Calculated properties

r2SCAN run on InGaZnO4 in a low-density amorphous state at 4.75 g/cm³, In atom (bonded to 6 O; 2.97 Å from the defect) at interstitial H (charge +1; as a hydroxyl; nearest metals Zn at 2.4 Å, Ga at 2.5 Å, Ga at 2.6 Å, In at 2.8 Å and In at 3.0 Å) (remark: not checked against measurements; a learned potential made the glass; includes a lasting rearrangement of the glass; without the cell's charged background, about 0.2 eV higher per unit of positive charge; with the core hole its sign may differ) finished: initial-state In 1s core-level binding energy shift relative to the In average in the defect-free film = 0.26 eV, change in the atom's initial-state In 1s binding energy on introducing the defect = 0.65 eV
r2SCAN run on GaN in the flat-layer P6_3/mmc-type hexagonal structure (planarity imposed), with Ca on 12.5% and Ti on 12.5% of cation sites, stress-free, one quasi-random Ga36Ca6Ti6N48 cell (remark: not checked against measurements) finished: relative energy with respect to the wurtzite phase = 310.2 meV per formula unit
ωB97M-V//r2SCAN+rVV10 run on hydroxylated β-Ga2O3(010) with a terminal-OH coverage of 5.8 per nm² and a bridging-OH coverage of 5.8 per nm², reaction O-GaMe2* + O3 → O-GaMe(OOOMe)* (oxidant's insertion; following O-H* + GaMe3 → O-GaMe2* + CH4; the grafted Ga is bonded to one O and one OH of the surface), 1.37 nm² cell (remark: not checked against measurements) finished: reaction energy relative to the separated reactants = -3.77 eV
optB88-vdW//r2SCAN+rVV10 run on bare Mo(110), reaction MoO2Cl2 → MoO2Cl* + Cl* at a full inhibitor layer of pyrrole (bound by pyrrole → C4H4N* + ½ H2; 4.6 per nm²), less one molecule per cell,, 1.54 nm² cell (remark: not checked against measurements; the inhibitors move aside, over an unknown barrier) finished: energy change of reaction from isolated reactants to adsorbed products = -2.12 eV